First-principles data

- 1L-WS2, one impact of a neutral 15 eV Ar atom, incident along the normal, aimed at a point 0.1 Å from the highest W atom, on a line that passes 1.77 Å from S at the top and 1.80 Å from S at the top, slab at 0 K: r2SCAN molecular dynamics (remark: not checked against measurements; one trajectory, not a mean) exit energy of the reflected Ar 5.40 eV, scattered Ar energy normalized to its incident energy 36.0 %, polar exit angle θ_f of scattered Ar, measured from the normal 0 deg, angle between the incident and final velocities of the scattered Ar 180 deg